formula & symmetry & system & functional & remark & result \\
\hline
Bi5SbTe8S & Cm & - & r²SCAN+D4 & doubtful: it includes the strain energy of another functional's geometry & formation energy per atom -0.25 eV atom⁻¹ \\
Ca4ZrPd5 & - & (110) film, about 10 Å thick ({110} on the underlying cubic axes) & SG4 & - & E_vac − E_F 3.03 eV \\